Simulation summary

r2SCAN-D4//ωB97X-D3(BJ) run on gas-phase dissociative ionization e⁻ + SeCl(NHtBu) → SeCl + NHtBu⁺ (rearranged) + 2 e⁻ (remark: not checked against measurements) finished: thermochemical threshold energy at 0 K = 7.46 eV
binary-encounter-Bethe (BEB) theory on G0W0 levels//ωB97X-D3(BJ) run on gaseous SnH2Cl, name: chlorodihydridotin (remark: not checked against measurements) finished: electron-impact ionization rate coefficient (Maxwellian electrons, kT = 2 eV) = 3.4e-16 m³/s, electron-impact ionization rate coefficient (Maxwellian electrons, kT = 3 eV) = 2.6e-15 m³/s, electron-impact ionization rate coefficient (Maxwellian electrons, kT = 5 eV) = 1.5e-14 m³/s, electron-impact ionization rate coefficient (Maxwellian electrons, kT = 10 eV) = 7.3e-14 m³/s
HSE06 hybrid DFT run on rutile O2Sn (space group P42/mnm), manganese substitutional on tin, charge +1, spin 2, about C2v symmetry, nucleus: O with 1 Mn at 1.85 Å and 2 Sn at 2.11 Å, 1.85 Å from the atom with the most spin finished: net p spin on the atom (in its PAW sphere) = -0.021 electrons
ωB97X-D3(BJ) run on the reactant complex of the gas-phase protolysis TaH3Cp2 + HCl → TaH2Cp2Cl + H2, singlet finished: H-H distance (bond that the reaction forms) = 1.52 Å, H-H Mayer bond order (bond that the reaction forms) = 0.09
ωB97X-D3(BJ) run on transition state of the gas-phase protolysis Cu(P(CH3)3)Cp + CH3OH → Cu(P(CH3)3)(CH3O) + CpH, singlet pathway finished: H-C distance (forming bond) = 1.28 Å, H-C Mayer bond order (forming bond) = 0.61
transition-state theory with Eckart tunneling on PBE0-D3(BJ)//ωB97X-D3(BJ) run on gas-phase protolysis TaH3Cp2 + HBr → TaH2Cp2Br + H2 (remark: the same calculation in ωB97M-V missed its lab check on rates) finished: log10 of the rate constant in cm³ molecule⁻¹ s⁻¹ (100 °C, high-pressure limit) = -19.6, log10 of the rate constant in cm³ molecule⁻¹ s⁻¹ (200 °C, high-pressure limit) = -18.1, log10 of the rate constant in cm³ molecule⁻¹ s⁻¹ (300 °C, high-pressure limit) = -17.0, log10 of the rate constant in cm³ molecule⁻¹ s⁻¹ (400 °C, high-pressure limit) = -16.3
LAK on r2SCAN geometries run on amorphous In-Ga-Zn-O (In:Ga:Zn = 2:3:1), In atom (with a share of the trapped electrons; neighbours O at 2.18, 2.21, 2.22 and 2.22 Å; H at 2.14 Å; nearest metal Ga at 2.60 Å; 1.55 Å from the defect) at an O vacancy holding one H (charge -1; as H on metal; the missing O was bonded to 1 In, 2 Ga and 1 Zn; nearest metals In at 1.6 Å, Ga at 2.0 Å, Ga at 2.1 Å, Zn at 2.7 Å and Ga at 3.5 Å) (remark: such values missed their lab check, which had only other elements; a learned potential made the glass; it may ionize in a larger cell; metals trap two of the electrons, and in HSE06 such forms are almost never as stable as charge +1) finished: quadrupole coupling C_Q of ¹¹⁵In = -245 MHz, field-gradient asymmetry η = 0.52
PBEsol on HSE06 geometries run on low quartz (O2Si), zirconium substitutional on silicon adjacent to a gallium substitutional on silicon, charge 0, spin 1/2, about C1 symmetry, nucleus: Si with 4 O at 1.61 to 1.63 Å, 3.21 Å from the atom with the most spin (remark: HSE06, which gave the structure, may spread the hole too far) finished: net spin on the atom (in its Voronoi cell) = 0.000 electrons
r2SCAN meta-GGA run on amorphous In-Ga-Zn-O (In:Ga:Zn = 1:1:2), O atom (bonded to 1 In, 1 Ga and 1 Zn; 3.40 Å from the defect) at an O vacancy (charge +2; the missing O was bonded to 2 In, 1 Ga and 1 Zn; nearest metals In at 2.3 Å, Zn at 2.5 Å, Ga at 2.8 Å, In at 2.8 Å and Ga at 3.0 Å) (remark: not checked against measurements; a learned potential made the glass; without the cell's charged background, about 0.2 eV higher per unit of positive charge; with the core hole its sign may differ) finished: initial-state O 1s binding-energy shift (relative to its element's mean in the defect-free film) = 0.01 eV, initial-state O 1s binding-energy shift (relative to the same atom without the defect) = 0.07 eV
r2SCAN+rVV10 on r2SCAN geometries run on cubic Ir (space group Fm-3m), (111) cleavage through a layer of substitutional Cd on Ir sites, Cd coverage 3.91 atoms nm⁻² or 1 per 4 primitive 1×1 cells, no net cell charge, cleavage through a 2.22 Å interlayer gap (remark: the same calculation in r2SCAN missed its lab check) finished: change in the relaxed work of separation per Cd atom (its segregation energy from the crystal to the new surface, negative if it embrittles) = -1.52 eV, relative change in the relaxed work of separation (from the pure crystal's) = -16.1 %
r2SCAN ΔSCF run on BN (space group F-43m), Mg on B's site next to interstitial H, charge -2, atom: Mg with 1 H at 1.58 Å, 4 N at 1.81 to 1.85 Å and 1 B at 2.26 Å, part of the defect (remark: such values missed their lab check, which had only other elements; the frozen core may make Mg's shifts 10 to 20% too large) finished: core-level Mg 2p binding-energy shift (relative to Mg on B's site at charge -1) = -0.79 eV, initial-state part of the Mg 2p shift (relative to Mg on B's site at charge -1) = -0.69 eV, final-state (screening) part of the Mg 2p shift (relative to Mg on B's site at charge -1) = -0.10 eV
r2SCAN ΔSCF on HSE06 geometries run on amorphous In3GaZn2O8 with an amorphous Al2O3 overlayer, Ga atom (bonded to 4 O at 1.91 to 2.08 Å and 1 N at 2.04 Å; bonded to the added N; 1.0 Å into the amorphous In3GaZn2O8 from the interface) at an O vacancy with added N (charge +1; 0.1 Å into the amorphous In3GaZn2O8 from the interface) in a stack (remark: atoms' shifts narrowly missed their lab check; one small model of the interface) finished: core-level Ga 2p binding-energy shift (relative to the mean line inside the amorphous In3GaZn2O8 without the defect) = 0.54 eV
r2SCAN meta-GGA run on P-4m2 InAlP2 doped with 1.4×10²¹ cm⁻³ C (12.5% of the Al sites), chemically ordered alloy, neutral supercell dopants, host r2SCAN lattice constants, m site symmetry, SOC neglected (remark: not checked against measurements; another form is close in energy, and other methods may prefer it; the valence band edge is ill-defined) finished: shift on doping of the lowest level into which the valence band edge splits (majority spin) = 0.020 eV, spectral weight of the lowest level into which the valence band edge splits (majority spin) = 45 %, shift on doping of the second-lowest level into which the valence band edge splits (majority spin) = 0.132 eV, spectral weight of the second-lowest level into which the valence band edge splits (majority spin) = 12 %, shift on doping of the third-lowest level into which the valence band edge splits (majority spin) = 0.546 eV, spectral weight of the third-lowest level into which the valence band edge splits (majority spin) = 24 %
harmonic transition-state theory on RPBE//rev-vdW-DF2 run on the reaction Al(CH3)2F* → Al(CH3)2* + F* on Pt(111) (remark: a bond is so stretched that an adsorbate may be little more than its pieces; the barrier may be far too high, as the path may not begin at the reactant's lowest pose; a reactant or product has no intact minimum) finished: log10 of the forward rate constant in s⁻¹ (200 °C) = -2.7, log10 of the forward rate constant in s⁻¹ (300 °C) = 0.0, log10 of the forward rate constant in s⁻¹ (400 °C) = 2.0
HSE06 hybrid DFT run on Si, carbon at an interstitial site adjacent to gold on a lattice site, ground-state configuration in each charge state (remark: the spin is unsure) finished: change in formation energy at a hydrostatic volume change of -1.5% (charge 0) = 64 meV, change in formation energy at a hydrostatic volume change of +1.5% (charge 0) = -64 meV, change in formation energy at -2% biaxial strain in the (001) plane in the most favourable orientation (charge 0) = -228 meV, change in formation energy at +2% biaxial strain in the (001) plane in the most favourable orientation (charge 0) = -297 meV, change in formation energy at -1% strain under uniaxial stress along [110] in the most favourable orientation (charge 0) = -97 meV, change in formation energy at +1% strain under uniaxial stress along [110] in the most favourable orientation (charge 0) = -113 meV
r2SCAN on r2SCAN+rVV10 geometries run on pristine molybdenum (110) substrate, C atom (bonded to 4 C; one of 2 alike) of intact adsorbed 2,2,6,6-tetramethyl-3,5-heptanedione (enol), coverage = 0.65/nm2 finished: Bader charge of C (ground state) = 0.10 e, Bader charge of C (with the core hole, counting its charge) = -0.96 e, adsorbate's gain of Bader electrons with the core hole (which overstates the charge transfer) = 0.60, range of the initial-state C 1s shifts over the like atoms (highest less lowest) = 0.17 eV
HSE06 ΔSCF on r2SCAN geometries run on amorphous In-Ga-Zn-O (In:Ga:Zn = 3:1:1), O atom (neighbours In at 2.04 Å (which has 5 O), In at 2.08 Å (5 O), In at 2.11 Å (5 O); 2.85 Å from the defect) at an O vacancy with one H 3.6 Å away (charge -1; as H on metal; the missing O was bonded to 2 In and 1 Zn; the metals nearest to the vacant site are In at 1.6 Å, In at 2.1 Å, In at 2.2 Å, Zn at 2.6 Å and Zn at 3.1 Å) (remark: not checked against measurements; a learned potential made the glass; it may ionize in a larger cell; metals trap two of the electrons, and in HSE06 such forms are almost never as stable as charge +1; without the cell's charged background, about 0.2 eV higher per unit of positive charge) finished: core-level O 1s binding-energy shift (relative to its element's mean in the defect-free film) = -0.22 eV
r2SCAN+rVV10 run on vitreous Hf2Si2O5N2, one Ar atom, at one cell's bottleneck, in a ring of 3 Hf, 1 Si, 3 N and 1 O atoms, centred 2.22 Å from the nearest atom of the undisturbed glass, closest contact Ar to N 2.50 Å (remark: not checked against measurements; a learned potential made the glass) finished: barrier to permeation (highest point of the easiest path through the glass, relative to the free gas) = 3.38 eV, barrier to diffusion (highest point of the easiest path through the glass, relative to the lowest site) = 3.22 eV, zero-point correction to the barrier to permeation = 0.04 eV
r2SCAN+rVV10//rev-vdW-DF2 run on *CHCCHCC → *CHCCCC + *H on the Al/Ru-terminated RuAl(110) facet (remark: not checked against measurements; the slab's lower magnetic state isn't used) finished: reaction energy (each species adsorbed separately) = 0.62 eV
HSE06 hybrid DFT run on alpha-Al2O3 (space group R-3c), oxygen self-interstitial adjacent to a lanthanum substitutional on aluminum, charge +2, spin 1, about C1 symmetry, nucleus: O with 3 Al at 1.88 to 2.01 Å and 1 O at 2.10 Å, with the most spin finished: net p spin on the atom (in its PAW sphere) = 0.485 electrons
r2SCAN+rVV10 run on pristine Ru(0001) slab, band of the umbrella of CH3 bonded to N (mixed with the antisymmetric deformation of CH3 bonded to N; 2 modes per cell) at the reacting site before the step NMe2* → MeN=CH2* + H* (earlier: NMe2 is adsorbed alone), 1.0 nm² supercell finished: share of the named motion in the band = 78 %
LAK on r2SCAN geometries run on indium zinc oxide (amorphous, 5 In per 1 Zn), O atom (bonded to 3 In; 3.66 Å from the defect) at an O vacancy holding two H (charge +2; as one H on metal and a hydroxyl; the missing O was bonded to 3 In; nearest metals In at 2.0 Å, In at 2.1 Å, In at 2.3 Å, Zn at 3.4 Å and In at 3.6 Å) (remark: such values missed their lab check; a learned potential made the glass) finished: quadrupole coupling C_Q of ¹⁷O = 4.42 MHz
r2SCAN meta-GGA run on CdTe (space group F-43m), in shear on (111) along [-1-12], other stresses relaxed finished: true shear stress (at 21% shear strain) = 2.80 GPa, true shear stress (at 24.5% shear strain) = 3.29 GPa
HSE06 on r2SCAN geometries run on amorphous InGaZnO4 of low density (5.24 g/cm³), O atom (bonded to 1 Ga and 3 Zn; 2.73 Å from the defect) at interstitial H (charge +1; as a hydroxyl; nearest metals Zn at 2.4 Å, Zn at 2.4 Å, Zn at 2.7 Å, In at 2.8 Å and Ga at 2.9 Å) (remark: such values missed their lab check; a learned potential made the glass; includes a lasting rearrangement of the glass) finished: quadrupole coupling C_Q of ¹⁷O = -2.53 MHz